Calculated properties

When an O vacancy with 2 N in place of 2 O beside it near the interface of amorphous SiO2 on β-Ga2O3(-201) (1.0 Å into the β-Ga2O3 from interface 1) is calculated with HISS (remark: one site in one model; a metastable level in HSE06; the defect moves or rebonds away from this site; includes a wider rearrangement of the stack; the same calculation in HSE06 missed its lab check), the (+2/+1) defect level above E$_V$ of β-Ga$_2$O$_3$ is 2.49 eV.

We ran rev-vdW-DF2 on Ni(iPr-amd)2 adsorbed on Ni/Si-terminated NiSi(111) precovered with 2.6 H per nm² (1.54 nm² cell, iPr-amd: N,N'-diisopropylacetamidinate) (remark: the layer rearranges into a higher form than its reference, and a lower one may exist) and found that its Bader net charge Q$_{ads}$ is -1.40 e and its change in surface work function after adsorption is -1.43 eV.

We ran PBEsol on r²SCAN+rVV10 geometries on a free-standing (-111) film of 6 cation layers cut from monoclinic (P21/c) HfO2 (bare, doped with 2 Y for Hf and 1 O vacancy per 44 Å² cell, dopants in the middle layers) (remark: not checked against measurements) and found that its dopant formation energy with bixbyite Y$_2$O$_3$ as source and monoclinic HfO$_2$ as sink is 0.768 eV per Y and its doping-induced change in vacuum-level offset (absolute value) is 0.47 eV.

When the aqueous cleavage of the Ti-N bond of Ti(OOH)(OH)2-NHTi(OH)3 (a cluster model of titanium nitride in peroxide) by OH⁻ (microsolvated by 3 additional H2O, c(etchant) = 1 mol/L, bond hydrolysis) is calculated with B3LYP-D4/C-PCM (remark: this method missed its lab check; the metal has fewer neighbors than in many solids, so may react far more easily than its film; the metal may hold too few waters; ωB97M-V's barriers on metals are below measured ones; forms with a further bridge, which can be much lower, were left out), the Gibbs free energy increase at 25 °C between the two points that define the ωB97M-V barrier is 24.3 kJ/mol.

When ABC-type thermal ALD of Ru on Ru(0001) (A = RuH$_2$(PF$_3$)$_4$, B = CH$_3$CH$_2$I, C = H$_2$) (doses: 10 Pa for 2 s then 100 Pa for 10 s then 100 Pa for 10 s, with 5 s purges) is calculated with a mean-field microkinetic model on r²SCAN+rVV10//rev-vdW-DF2 (worse than guessing on published processes) (remark: this model missed its lab check; unlimited, CVD-like growth from an endless supply of gas), the net Ru loading per cycle at T = 200 °C is 0.31 atoms/nm² and the net Ru loading per cycle at T = 300 °C is 0.60 atoms/nm².

When the 14 O atoms (those within 4 Å of the defect) at an O vacancy holding one H (charge -1; as H on metal; the missing O was bonded to 2 Ga and 1 Zn; nearest metals Zn at 1.8 Å, Ga at 1.9 Å, Ga at 2.1 Å, Zn at 2.7 Å and Ga at 3.4 Å) in amorphous Ga-Zn oxide (Ga:Zn = 1:2) is calculated with DFT-r2SCAN (remark: not checked against measurements; a learned potential made the glass; metals trap two of the electrons, and in HSE06 such forms are almost never as stable as charge +1; without the cell's charged background, about 0.2 eV higher per unit of positive charge), the mean initial-state ΔE$_B$(O 1s) relative to the same atoms with no defect is -0.08 eV.

When an In atom (with a share of the trapped electrons; neighbours O at 2.12, 2.16, 2.24 and 2.26 Å; nearest metal In at 2.92 Å; 2.81 Å from the defect) at interstitial H (charge -1; as a hydroxyl; nearest metals Zn at 2.5 Å, Zn at 2.6 Å, Zn at 2.6 Å, In at 2.7 Å and In at 2.8 Å) in amorphous In-Zn oxide (In:Zn = 2:1) is calculated with HSE06 on r²SCAN geometries (remark: such values missed their lab check, which had only other elements; a learned potential made the glass; it may ionize in a larger cell; metals trap two of the electrons, and in HSE06 such forms are almost never as stable as charge +1; the sign means little, as η is near 1), the ¹¹⁵In NMR quadrupolar coupling parameter C_Q is -237 MHz and the η (EFG) is 0.87.

We ran DFT-r2SCAN on a pair made of a substitutional N atom and a substitutional C atom in α-germanium (total magnetic moment 1 μB for q = -2 and 0 μB for q = -3) (remark: it has rearranged away from the named sites; one charge is never the lowest (negative U); depends on the cell's size; one charge would lose its carrier to a band; such values missed their lab check) and found that its full width at half maximum of the emission band at 0 K for hole capture at charge -3 is 0.04 eV.

When the reaction Si-O + H2 → Si-H + H-O of one molecule with one Si-O bond in amorphous SiO$_2$ (low density) (attack on the Si of an SiO4 unit at one 1.62 Å bond chosen for a low saddle point, leaving O shared by 2 Si with a bridging angle of 129°) is calculated with r²SCAN+rVV10 (remark: not checked against measurements; the glass is a bond-switching model), the energy of the unreacted molecule adjacent to the bond vs. the isolated molecule and guest-free glass is -0.09 eV.

When an F atom (bonded to Ti of the surface; F-surface Ti 1.75 Å) of reacted XeF2 (split into Xe (with no bond to the surface) and 2 × F (on Ti)) on bare anatase TiO2(101) (coverage 0.86 per nm²) is calculated with HSE06 ΔSCF on r²SCAN+rVV10 geometries (remark: not checked against measurements; other products may be lower), the F 1s core-electron binding energy shift (ΔCEBE) relative to F bound to Xe in an isolated XeF$_2$ molecule is -1.50 eV.

When an O atom (bonded to 3 Ga; 2.62 Å from the defect) at an O vacancy (charge +2; the missing O was bonded to 3 Ga; nearest metals Ga at 2.3 Å, Ga at 2.3 Å, Ga at 2.9 Å, Ga at 3.0 Å and Zn at 3.3 Å) in a-Ga-Zn-O (cation ratio Ga:Zn = 5:1) is calculated with DFT-r2SCAN (remark: not checked against measurements; a learned potential made the glass; includes a lasting rearrangement of the glass; without the cell's charged background, about 0.2 eV higher per unit of positive charge; with the core hole its sign may differ), the O 1s binding energy shift in the initial-state approximation, relative to the O mean in the pristine film is 0.88 eV and the initial-state O 1s core-level binding energy shift relative to the same atom in the defect-free structure is 0.56 eV.

We ran DFT-HSE06 on a pair made of a Zn substitutional on Ga and a Mg substitutional on Ga in wurtzite gallium(III) nitride (#186) (total magnetic moment 1 μB for q = -1 and 0 μB for q = -2) (remark: the pair isn't bound at some charges) and found that its configuration coordinate displacement ΔQ for the -1/-2 transition is 1.49 amu^½ Å and its largest atom displacement on changing charge state, -1/-2 is 0.10 Å.

We ran DD-r²SCAN on a Co substitutional on La in hexagonal lanthanum(III) oxide (#164) (total magnetic moment 3 μB for q = -1 and 2 μB for q = -2, metastable configuration at q = -2) (remark: it has rearranged away from the named sites; one vibration describes it poorly; such values missed their lab check) and found that its electron–phonon coupling strength (Huang–Rhys factor) in charge state -1, from the geometry of charge state -2 is 47, its effective phonon energy ħΩ in charge state -1, along the -1/-2 configuration coordinate is 34 meV and its effective phonon energy ħΩ in charge state -2, along the -1/-2 configuration coordinate is 18 meV.

We ran transition-state theory on RPBE on a single Ag adatom on Ni(100) (remark: the same calculation in r2SCAN+rVV10 missed its lab check on barriers) and found that its hopping rate per path in the easiest direction at 25 °C is 8.4e+06 s⁻¹, its hopping rate per path in the easiest direction at 100 °C is 1e+08 s⁻¹, its hopping rate per path in the easiest direction at 250 °C is 1.7e+09 s⁻¹ and its hopping rate per path in the easiest direction at 400 °C is 8.1e+09 s⁻¹.

When Ta on Hf's site next to Y on Hf's site in monoclinic HfO2 (P21/c) (charge -1, spin 1/2, about C1 symmetry, nucleus: Ta with 7 O at 2.00 to 2.24 Å, part of the defect and with the most spin) is calculated with DD-PBE0 on HSE06 geometries (remark: transition-metal guests' couplings missed their lab check; the orbital term is left out, and may be large; the isotropic part lacks core polarization), the axial component b of the ¹⁸¹Ta hyperfine tensor (A∥ = A$_{iso}$ + 2b) is -70.9 MHz.

We ran rev-vdW-DF2 on Mo(acac)3 adsorbed on Mo(110) precovered with 1.1 acac per nm² (1.75 nm² cell, acac: acetylacetonate) (remark: the layer rearranges into a higher form than its reference, and a lower one may exist; the search may have missed a lower arrangement of the layer) and found that its maximum C-O bond length within the adsorbate is 1.42 Å.